amorphous SiO<sub>2</sub> surface bearing 4.1 OH per square nanometre, etch step (*O)2Si(OH)2 + HF(g) + H2O(g) → (*O)2SiF(OH) + H2O(g) + H2O(g) (HF replacing OH, with H2O as the proton's relay), one Si at the site coordinated before the step to O at 1.60, 1.63, 1.64 and 1.64 Å, 1.45 nm² simulation cell by RPBE//r2SCAN+rVV10 (remark: r2SCAN+rVV10 missed its lab check on barriers; one patch of a glass that a learned potential made; one site of one small amorphous model; the surface is metastable, as it has a lower form) -> activation energy from the adsorbed state 1.05 eV, transition state energy with respect to the separated reactants 0.20 eV, transition-state energy relative to the adsorbed products 0.33 eV, max_(i<j) (E<sub>j</sub> − E<sub>i</sub>) along the reaction path, including desorption 1.05 eV
amorphous 1:3:2 indium-gallium-zinc oxide, Ga atom (bonded to 5 O; to 4 O without the defect; 3.57 Å from the defect) at an O vacancy holding one H (charge -1; as H on metal; the missing O was bonded to 1 In, 1 Ga and 2 Zn; nearest metals Ga at 1.5 Å, Zn at 1.9 Å, Zn at 2.6 Å, In at 2.7 Å and Ga at 3.6 Å) by r²SCAN (remark: not checked against measurements; a learned potential made the glass; it may ionize in a larger cell; metals trap two of the electrons, and in HSE06 such forms are almost never as stable as charge +1; without the cell's charged background, about 0.2 eV higher per unit of positive charge; with the core hole its sign may differ) -> Ga 1s binding energy shift in the initial-state approximation, relative to the Ga mean in the pristine film 0.25 eV, initial-state Ga 1s core-level shift (CLS) from the same atom's binding energy in the pristine structure -0.45 eV
a-Ta<sub>2</sub>O<sub>5</sub> slab with 4.7 surface OH per nm², reaction O-H* + Ru(EtCp)2 → O-Ru(EtCp)* + EtCpH (Ru(EtCp)2 = bis(ethylcyclopentadienyl)ruthenium) at a full inhibitor layer of (dimethylamino)trimethylsilane (bound by SiMe3(NMe2) + H* → SiC3H9* + C2H7N; 3.9 per nm²), A = 1.27 nm², P = 10 Pa by transition-state theory on ωB97M-V//r2SCAN+rVV10 (remark: not checked against measurements; crowded by its periodic images; from a constrained structure, not a true saddle; one patch of a glass that a learned potential made; the slab has a lower form; with estimated vibrations) -> decadic logarithm of the rate coefficient in s⁻¹ for reaction out of the adsorbed state at 250 °C -54.3
amorphous SiBCN containing 8 atomic percent hydrogen (modeled as Si<sub>28</sub>B<sub>24</sub>N<sub>54</sub>C<sub>8</sub>H<sub>10</sub>), reaction B-C + NH3 → B-NH2 + H-C of one molecule with one B-C bond, at one 1.55 Å bond picked as typical, with the attacked B bonded to 2 N and 1 C, and the leaving C to 2 B and 2 Si at angles of 99°, 111° and 118° to the bond, in the product by r2SCAN+rVV10 (remark: the glass is a bond-switching model) -> Bader atomic charge Q of the attacked boron centre 2.27 e, QTAIM charge of the leaving C atom -2.10 e, Bader charge q of the N from the incoming molecule -1.64 e, partial charge (Bader) on the transferred H 0.00 e
gas-phase dissociative ionization e⁻ + In(C5Me5) → In⁺ + C5Me5 + 2 e⁻ by ωB97M-V//ωB97X-D3(BJ) (remark: not checked against measurements) -> thermochemical threshold at 0 K 8.59 eV
second transition state for Sn–O bond cleavage in Sn(OH)<sub>3</sub>-OSn(OH)<sub>3</sub> (SnO<sub>2</sub> cluster model) by HBr in aqueous solution, 3 further explicit waters, etchant at 1 mol/L, its parts already together, a path on which the metal first binds the new group; at this point: Sn-O breaks by ωB97M-V/SMD//B3LYP-D4 -> Wiberg bond index of the Sn–O bond to the leaving group 0.05, charge of the central Sn in Knizia's intrinsic atomic orbital scheme 1.80 e, IAO charge q(O) of the leaving atom -0.90 e
amorphous Ga-Zn mixed oxide with a molar Ga-to-Zn ratio of 1:2, O atom (neighbours Ga at 1.83 Å (which has 4 O), Ga at 1.94 Å (5 O), Zn at 2.05 Å (5 O); H at 2.29 Å; 2.29 Å from the defect) at interstitial H (charge 0; as H on metal; nearest metals Zn at 1.7 Å, Ga at 1.9 Å, Ga at 2.7 Å, Zn at 2.9 Å and Ga at 2.9 Å) by r²SCAN (remark: a learned potential made the glass; the structure isn't a minimum in HSE06; this form is never the stable one in HSE06) -> local s spin magnetization inside the PAW sphere 0.004 electrons, atomic p spin population (PAW sphere) 0.105 electrons
CH<sub>3</sub>CCCCH<sub>2</sub>* → CH<sub>2</sub>CCCCH<sub>2</sub>* + H* on Co/Si-terminated CoSi<sub>2</sub>(110) by rev-vdW-DF2 -> length of the breaking C-H bond in the transition state 1.72 Å, modulus of the imaginary harmonic frequency of the transition structure on a rigid slab 827 cm-1, q<sub>Bader</sub>(ads) at the TS -2.20 e, ZPE correction to the forward barrier -0.15 eV
surface-hydroxylated bixbyite-structured In<sub>2</sub>O<sub>3</sub>(111) bearing 3.4 bridge-bonded OH per nm², N atom (in C9H24HfN3; bonded to 2 C and Hf, and to In of the surface) of the adsorbed product of the step O-H* + Hf(NEtMe)4 → O-Hf(NEtMe)3* + HNEtMe, at a coverage of 0.56/nm² by r2SCAN+rVV10 (remark: the product may have lower forms) -> N-C bond distance 1.47 Å, N-Hf bond distance 2.20 Å, N–In bond length to the surface 2.30 Å, vertical distance above the highest heavy atom of the adsorbate-free surface 1.2 Å
amorphous 4:2:3 indium-gallium-zinc oxide, In atom (bonded to 4 O and 1 H; to 5 O without the defect; 2.05 Å from the defect) at an O vacancy holding one H (charge +1; as H on metal; the missing O was bonded to 2 In and 2 Zn; nearest metals Zn at 1.8 Å, Zn at 1.9 Å, In at 2.0 Å, In at 2.6 Å and In at 3.7 Å) by r²SCAN (remark: such values missed their lab check, which had only other elements; a learned potential made the glass; the sign means little, as η is near 1) -> QCC C_Q for In-115 -333 MHz, electric field gradient asymmetry parameter 0.91
F⁻ + InBr⁺ ion-pair channel of gas-phase InFBr under electron impact by r2SCAN-D4//ωB97X-D3(BJ) (remark: not checked against measurements) -> thermochemical threshold at 0 K 8.83 eV
CoCl<sub>2</sub>(10-14) slab, reaction Co* + THF(g) → Co(THF)* at a top Co atom (originally bonded to 5 Cl), surface area of 1.49 nm² per cell by RPBE//r2SCAN+rVV10 (remark: not checked against measurements) -> reaction energy ΔE for taking up the ligand -0.17 eV
amorphous In-Ga-Zn oxide (In:Ga:Zn = 5:1:3), In atom (neighbours O at 2.10, 2.10, 2.13, 2.22 and 2.23 Å; H at 2.02 Å; nearest metal Zn at 3.26 Å; 2.02 Å from the defect) at interstitial H (charge -1; as H on metal; nearest metals In at 2.0 Å, In at 2.0 Å, Zn at 2.4 Å, Zn at 2.8 Å and In at 3.6 Å) by LAK ΔSCF on r2SCAN geometries (remark: not checked against measurements; a learned potential made the glass; usually not the lowest form at this charge; without the cell's charged background, about 0.2 eV higher per unit of positive charge) -> In 3d core-level binding energy shift relative to the In average in the defect-free film -0.40 eV
I/Ag(111) with 1.2 I atoms nm⁻² adsorbed on the originally clean surface, reaction 1/2 I2(g) → I(surface), surface area of 0.86 nm² per cell by rev-vdW-DF2//r2SCAN+rVV10 (remark: r2SCAN+rVV10 missed its lab check) -> average ΔE of reaction over the coverage range from zero to the present coverage -1.49 eV
PtSi (Pnma, orthorhombic), W-on-Si substitution by PBEsol + defect scattering theory (remark: not checked against measurements; the crystal distorts easily, so it may depend on the cell) -> Tr(Δρ<sub>0</sub>)/(3c) (c → 0) 58.2 μΩ cm per at.%, Δρ<sub>0</sub>,a/c in the dilute limit 59.0 μΩ cm per at.%, dρ_0,b/dc (c → 0) 59.0 μΩ cm per at.%, specific residual resistivity along the c axis (dilute limit) 56.7 μΩ cm per at.%
the intermediate in the aqueous cleavage of the Ge-F bond of Ge(OH)3-F by acid hydrolysis with H3O⁺, 3 further explicit waters, etchant at 1 mol/L, associative path; at this point: adduct by ωB97M-V/SMD//B3LYP-D4 -> Wiberg bond index of the Ge–F bond to the leaving group 0.53, charge of the central Ge in Knizia's intrinsic atomic orbital scheme 1.80 e, IAO charge q(F) of the leaving atom -0.63 e